ωB97X-D3(BJ) predicts that the post-reaction complex for the gas-phase ligand metathesis Ga(CH3)3 + TiCl4 → Ga(CH3)2Cl + Ti(CH3)Cl3 (singlet) has an entropy difference ΔS vs. free reactants (298 K, 1 bar) of -153.9 J/(mol K), a r_Ga–Cl (extra reactant–reactant bond) of 2.38 angstrom, a Ga–Cl Mayer BO (additional inter-reactant bond) of 0.47 and a total Hirshfeld charge of the reactant 1 fragment of 0.13 e. DFT-r2SCAN gives fluorine incorporated in place of oxygen in an amorphous In-Ga-O network (In-to-Ga ratio of 1 to 5) (at an O site originally bonded to Ga at 1.91 Å, Ga at 2.06 Å, Ga at 2.07 Å, In at 2.33 Å, Fermi level at the conduction band minimum, against ½F2 and ½O2) (remark: a learned potential made the glass; not checked against measurements; one site in one model) an energy required to form the defect in charge state +1 of -0.83 eV. LDA on r2SCAN+rVV10 geometries predicts that a free-standing (011) film of 4 cation layers cut from polar orthorhombic (Pca21) ZrO2 (polar axis c, bare, faces named by its polarization as cut) (remark: not checked against measurements; the film left that phase as it relaxed, and what it became depends on the search) has a surface excess energy per unit area relative to the parent crystal, averaged over both sides of 1.301 J/m2, a relative energy ΔE referenced to monoclinic P21/c bulk of 807.9 meV per cation and a difference in vacuum energy level, positively poled face minus negatively poled face of 0.00 eV. transition-state theory on r2SCAN+rVV10 predicts that the reaction O-Mo(NtBu)2(NMe2)* + H → O-Mo(NtBu)2* + HNMe2 (ligand's removal by a hydrogen atom; following O-H* + Mo(NtBu)2(NMe2)2 → O-Mo(NtBu)2(NMe2)* + HNMe2; the grafted Mo is bonded to one O of the surface) on α-cristobalite SiO2(101) surface with a single-silanol density of 4.9 nm⁻² (1.63 nm² cell) (remark: not checked against measurements; the surface has already gained unpaired spins) has a log10 of the rate constant in s⁻¹ from the adsorbed state at 100 °C of 8.7, a log10 of the rate constant in s⁻¹ from the adsorbed state at 200 °C of 9.6, a log10 of the rate constant in s⁻¹ from the adsorbed state at 300 °C of 10.2 and a log10 of the rate constant in s⁻¹ from the adsorbed state at 400 °C of 10.7.